Formula; Symmetry; Functional; Remark; B0 [GPa]
Mn2VO4; C2/m, monoclinic; PBEsol; not the ground state; 155
GdRhH6; R-3m; SevenNet-0 (machine-learned potential); -; 64
Rb2InBiI6; R3, rhombohedral; PBEsol; -; 13
ordered Ba0.75Ca0.25Te; P4/mmm, tetragonal; PBEsol; -; 33
Mg2Hg5Se2Te5; R3m, rhombohedral; SevenNet-0 (machine-learned potential); -; 36
LiBa2AgP2; P-6m2, hexagonal; PBEsol; -; 51
K2YBiSe3S; Pm, monoclinic; PBEsol; -; 39
Ni6SnSb; P-6m2, hexagonal; HSE06; -; 186